Task: estimate the WC result for a (10-11) slab of 4H-Ge (H-capped slab of thickness 7.6 Å).
Answer: ionization energy 4.46 eV

Task: estimate the r2SCAN+D3(BJ) result for a (100) slab of ordered Rb0.5Li0.5Br [Immm] (thickness t = 10.7 Å).
Answer: calculated smallest direct gap 4.647 eV

Task: estimate the DFT (PBEsol) result for a (100) surface slab of VW (thickness ~8 Å, Ta replacing the outermost V atoms).
Answer: mean distance to the nearest neighbour 2.589 Å, height between the outermost atoms 6.323 Å and distance from a replaced site to the nearest atom of the rest of the film 2.663 Å

Q: What does HLE17 give for a neutral Li vacancy in K2Li2PbO4 [C2/m] (27-atom cell)?
A: The net spin moment of the cell is 1 μB and the largest spin moment on one atom is 0.734 μB.

Q: What does hybrid DFT (HSE06) give for a (010) slab of In3Al2As4Sb [Imm2] (thickness t = 8.5 Å)?
A: The calculated smallest direct gap is 1.378 eV.

Q: What does DFT (r2SCAN) give for a (010) slab of La2Fe2Al2C [C2/m] (thickness t = 6.3 Å)?
A: The mean distance to the nearest neighbour is 2.196 Å, the distance between the film's outermost nuclei is 4.119 Å and the shortest distance between two atoms is 1.736 Å.

Task: estimate the DFT (r2SCAN) result for MgAg4Al2 [R-3m].
Answer: density of states within about 0.2 eV of the Fermi level 0.262 states/eV per atom

Task: estimate the hybrid DFT (HSE06) result for a neutral native Cu interstitial in Hf2Cu2Ga [P4/mbm] (supercell size: 30 atoms).
Answer: density of states within about 0.4 eV of the Fermi level 0.409 states/eV per atom

Task: estimate the r2SCAN+D3(BJ)-ATM result for the neutral Ir vacancy (site 3 of 3) in La4Ir3Cu [Pmm2] (supercell size: 32 atoms).
Answer: density of states within about 0.4 eV of the Fermi level 0.598 states/eV per atom

Task: estimate the DFT (r2SCAN) result for a (11-20) slab of HfNbInC [P-3m1] (thickness t = 8.1 Å).
Answer: density of states within about 0.2 eV of the Fermi level 0.630 states/eV per atom

Q: What does OFR2 give for SrAu2Al2 [I4/mmm]?
A: The calculated band gap is 0.00 eV.

Q: What does DFT (r2SCAN) give for a neutral Cu-on-Au antisite (next to 3 Au) in La2Au3Cu [Pmm2] (24-atom cell, from the pure elements)?
A: The formation energy is 0.96 eV.

Task: estimate the MACE-MPA-0 (machine-learned potential) result for the neutral In vacancy in Ag12In6Sn [R-3] (vs. pure elements, 38 atoms/cell).
Answer: formation energy 0.16 eV

Task: estimate the DFT (r2SCAN) result for a (001) surface slab of AgBS2 (roughly 9 angstroms thick, using the ordered phase's crystallographic axes).
Answer: ionization energy 6.19 eV

Task: estimate the DFT (PBEsol) result for AlNbO4 [C2/c].
Answer: calculated band gap 2.66 eV

Q: What does BLYP give for a (110) slab of Hf2VPt [P4/mmm] (thickness t = 4.6 Å) (remark: doubtful: it includes the strain energy of another functional's geometry)?
A: The surface energy is 1.43 J/m2.

Q: What does MS-B86bl give for TiMo3Ge7Si [Pm]?
A: The density of states within about 0.4 eV of the Fermi level is 0.407 states/eV per atom.

Task: estimate the MACE-MPA-0 (machine-learned potential) result for FeCoNi10 [C2/m].
Answer: shear modulus (Hill average) 100.8 GPa, Young's modulus (Hill average) 261.2 GPa, highest zone-centre vibration of the computed cell 280.7 cm⁻¹, energy of mixing from CoNi5 and FeNi5 in the Cmmm structure 2.029 meV/atom, Poisson's ratio (Hill average) 0.295 and longitudinal speed of sound in a polycrystal 6.272 km/s

Task: estimate the HISS result for the (11-20) surface of YInSe2 [R3m] (4.0 Å film).
Answer: calculated band gap 3.05 eV

Task: estimate the hybrid DFT (HSE06) result for a (010) surface slab of Zr2PtGe (ca. 8 Å thick, in the ordered crystal's own setting, outermost Pt sites occupied by Au).
Answer: work function 3.75 eV

Q: What does hybrid DFT (HSE06) give for a (001) slab of ordered Si0.5Sn0.5 [Pnnm] (H-capped slab of thickness 10.6 Å)?
A: The distance between the film's outermost nuclei other than H is 8.444 Å and the shortest distance between two atoms other than H is 2.336 Å.

Q: What does HSEsol give for the (100) surface of CaCu2Zn2 [I4/mmm] (4.1 Å film) (remark: doubtful: it includes the strain energy of another functional's geometry)?
A: The surface energy is 0.97 J/m2.

Task: estimate the hybrid DFT (HSE06) result for a (10-10) slab of Ti2ZnAl3 [P63/mmc] (thickness t = 8.9 Å).
Answer: work function 4.20 eV

Task: estimate the optB88-vdW result for neutral Te on the Zr site in HfZr2NbTe8 [P-1] (vs. pure elements, 24 atoms/cell).
Answer: formation energy 3.90 eV